First-principles data

According to r2SCAN on r2SCAN+rVV10 geometries, a Cl atom (bonded to 3 Cu of the surface; one of 3 alike) of the adsorbed product of the step MoCl3* → MoCl2* + Cl* (earlier: MoCl5 dissociates at its bond to Cl, then the fragment gives Cl to the face) on clean (111) surface of copper (coverage 1.14 per nm²) (remark: the product may have lower forms) has a ground-state Bader charge of Cl of -0.52 e, a q_Bader(Cl) with the core hole (hole charge included) of -0.01 e and a change in adsorbate Bader electron population from the ground state to the core-hole state (overestimates electron transfer) of 0.62.

At the B2GP-PLYP-D3(BJ)//ωB97X-D3(BJ) level, dissociative ionization of gaseous Si(GeH3)F3 by electron impact to give SiF3 + GeH3⁺ + 2 e⁻ (remark: not checked against measurements) shows a 0 K thermochemical threshold energy of 11.30 eV.

At the transition-state theory with Eckart tunneling on r2SCAN-D4//ωB97X-D3(BJ) level, the gas-phase protolysis MoO2Cl2 + HN(CH3)2 → MoO2(N(CH3)2)Cl + HCl (remark: the same calculation in ωB97M-V missed its lab check on rates) shows a log10 of the bimolecular rate constant in cm³/(molecule·s) at 100 °C (high-pressure limit) of -18.4, a log10 of the bimolecular rate constant in cm³/(molecule·s) at 200 °C (high-pressure limit) of -17.6, a log10 of the bimolecular rate constant in cm³/(molecule·s) at 300 °C (high-pressure limit) of -17.0 and a log10 of the bimolecular rate constant in cm³/(molecule·s) at 400 °C (high-pressure limit) of -16.6.

According to detailed balance with unit sticking on rev-vdW-DF2, AlCl3 adsorbed on Rh(211) (remark: this method missed its lab check on binding energies; some starts fell apart, so it may be short-lived) has a log10(k_d/s⁻¹) for desorption at 200 °C of -15.1, a log10(k_d/s⁻¹) for desorption at 300 °C of -9.6 and a log10(k_d/s⁻¹) for desorption at 400 °C of -5.8.

At the ωB97M-V//ωB97X-D3(BJ) level, gaseous PH(OH) (name: hydrido(hydroxo)phosphorus) shows a P(3p) character of the attached electron's orbital at the anion's equilibrium geometry of 93 % and a √⟨r²⟩ of the excess-electron orbital at the anion's equilibrium structure of 1.7 angstrom.

At the DFT-PBEsol level, P replacing Si at the (131) twin boundary in C54-phase TiSi2 (one solute atom per 0.73 nm², with a the shortest axis and c the longest) (remark: not checked against measurements) shows a free-surface minus interface segregation energy per solute atom (Rice-Wang, negative = embrittling), with the most stable site on either fracture surface of -0.31 eV.

According to transition-state theory on optB88-vdW//r2SCAN+rVV10, the reaction [C6H15O3Si]* + Ru(tmm)(CO)3 → [C6H15O3Si]Ru(tmm)(CO)2* + CO (Ru(tmm)(CO)3 = tricarbonyl(trimethylenemethane)ruthenium) at a full inhibitor layer of trimethoxy(propyl)silane (bound by Si(nPr)(OMe)3 → SiC6H15O3* + ½ H2; 1.9 per nm²) on bare ruthenium(0001) (1.57 nm² cell, gas at 10 Pa) (remark: not checked against measurements; an unconfirmed saddle; with estimated vibrations) has a lg(k/s⁻¹) for the reaction starting from the adsorbed state, 250 °C of -4.2.

According to HSE06 on r2SCAN geometries, a Ga atom (bonded to 4 O at 1.81 to 1.87 Å) in underdense amorphous InGaZnO4 of density 5.24 g/cm³ (defect-free, quenched sample 4) (remark: such values missed their lab check; a learned potential made the glass) has a ⁷¹Ga QCC (C_Q) of -12.6 MHz.

At the HSE06 on r2SCAN geometries level, an In atom (neighbours O at 2.10, 2.15, 2.15, 2.16 and 2.22 Å; nearest metal Zn at 2.99 Å; 4.89 Å from the defect) at an O vacancy (charge +1; the missing O was bonded to 1 In and 3 Zn; nearest metals Zn at 2.0 Å, Zn at 2.2 Å, In at 2.4 Å, Zn at 2.8 Å and Zn at 3.4 Å) in amorphous In-Zn-O with In:Zn = 1:3 (remark: not checked against measurements; a learned potential made the glass; it may ionize in a larger cell; this method's Ga and In couplings were 30 to 70% too small in two measured radicals; the isotropic part lacks core polarization; this form is never the stable one in HSE06) shows an A_iso(¹¹⁵In) of 66.9 MHz, a ¹¹⁵In hyperfine coupling tensor principal component (smallest in magnitude) of 66.5 MHz, a ¹¹⁵In hyperfine coupling tensor principal component (intermediate in magnitude) of 66.8 MHz and a ¹¹⁵In A-tensor principal value (largest by absolute value) of 67.3 MHz.

At the rev-vdW-DF2 level, Cp adsorbed on Si-terminated CoSi2(111) precovered with 2.0 Co(Cp) per nm² (1.49 nm² cell) shows an adsorbate net charge from Bader charge analysis of -0.65 e, an adsorption-induced work function change of 0.30 eV and a highest unscaled harmonic adsorbate frequency ω_max of 3137 cm-1.

According to DFT-r2SCAN, H interstitial in 3:1:2 (In:Ga:Zn) amorphous In-Ga-Zn oxide (168-atom sample no. 6) (remark: a learned potential made the glass; not checked against measurements) has a mean O-site energy relative to the most stable form identified, over all O sites, +1 charge state of 0.77 eV and a σ_E over all O sites, q = +1 of 0.38 eV.

At the RPBE//rev-vdW-DF2 level, SiI3CH3_ad → SiI2CH3_ad + I_ad on PtSi (011) (Si-terminated, axes b < a < c) (remark: not checked against measurements) shows an energy change of the surface reaction, each species adsorbed on its own of -1.58 eV.

At the DFT-r2SCAN level, the Si_W substitutional defect at the (114) symmetric [1-10]-tilt grain boundary in C11b WSi2 (substituting on the most compressed W site, one antisite atom per 0.82 nm²) (remark: not checked against measurements) shows an E_seg vs. substitutional solute in bulk WSi2 (E_seg < 0: segregation favored) of -1.09 eV.

According to LC-ωPBE-D3(BJ)/SMD//B3LYP-D4 with no outer waters and a literature proton hydration energy, the ionization of [CrO2Cl(OH)] in water to its conjugate base [CrO3Cl]⁻ and H⁺ (remark: the same calculation in ωB97M-V/SMD missed its lab check; the method's mean absolute error on like measurements is 4.1 log units) has a pKa value at 25 °C of -7.3.

At the transition-state theory on optB88-vdW//r2SCAN+rVV10 (no better than guessing on published processes) level, the initial uptake of bis(ethylcyclopentadienyl)ruthenium after the inhibitor methanesulfonic acid (100 Pa; a layer with a one-molecule gap in each cell wherever it stays, which leaves SiOCH with none) on bare Cu(111) vs. methylated amorphous SiO2 standing in for SiOCH, σ(Si-CH3) = 2.8 nm⁻², σ(OH) = 1.4 nm⁻² (precursor at 10 Pa) (remark: r2SCAN+rVV10 missed its lab check on sticking probabilities; first steps on ideal surfaces, not a film's selectivity; one patch of a glass that a learned potential made; the slab may have a lower form; this approach missed its lab check on selectivity; uptake on Cu(111) is rough; uptake on SiOCH may be too high) shows a decadic logarithm of the uptake rate ratio r(Cu(111))/r(SiOCH) at 250 °C of 2.4.

According to r2SCAN on r2SCAN+rVV10 geometries, a Si atom (in C6H15NSi; bonded to 2 H and N, and to 3 W of the surface) of reacted SiH3(NiPr2) (split into C6H16NSi (on W) and H (on W)) on clean (110) surface of tungsten (coverage 0.88 per nm²) (remark: other products may be lower) has a ground-state Bader charge of Si of 1.85 e, a q_Bader(Si) with the core hole (hole charge included) of 0.90 e and a change in adsorbate Bader electron population from the ground state to the core-hole state (overestimates electron transfer) of 1.24.